low-density a-InGaZnO4 (ρ = 4.75 g/cm³), O atom (bonded to 2 In and 2 Zn; 3.85 Å from the defect) at interstitial H (charge +1; as a hydroxyl; nearest metals Ga at 2.4 Å, In at 2.7 Å, Ga at 3.3 Å, Zn at 3.5 Å and Ga at 3.7 Å) / HSE06 on r²SCAN geometries (remark: such values missed their lab check; a learned potential made the glass) / quadrupole coupling C_Q of ¹⁷O: -3.79 MHz